We ran r2SCAN on Ba2BiScO6 [Fm-3m] (T = 300 K) and found that its phonon thermal conductivity is 4.3 W/m-K, its lattice thermal conductivity without isotope scattering is 4.3 W/m-K, its phonon thermal conductivity for a grain size of 100 nm is 3.7 W/m-K, its lattice contribution to the thermal diffusivity is 1.8 mm²/s and its anharmonic phonon line width in % of frequency (heat-capacity-weighted average) is 2.9. When K2Pt [Fm-3m] is calculated with HSE06+SOC (remark: The holes are so heavy that they may hop rather than move in bands, which the calculation assumes), the ratio of electrical conductivity to relaxation time at 900 K without doping is 0.00081 ×10¹⁸ per Ω m s. When a Mg self-interstitial in Sr2MgH6 [P-3m1] (reservoirs: phases into which the host would decompose) is calculated with r2SCAN with HSE06 band edges (remark: further charges may be stable), the ΔEf(q = +1) with the Fermi energy at the VBM is -0.45 eV and the ΔEf(q = 0) with the Fermi energy at the VBM is 3.25 eV. When Cs2NaCdF6 [Fm-3m] is calculated with HSE06, the max. abs. magnetic moment per Cd atom (within atomic spheres) is 0.20 Bohr magnetons and the max. abs. magnetic moment per F atom (within atomic spheres) is 0.14 Bohr magnetons.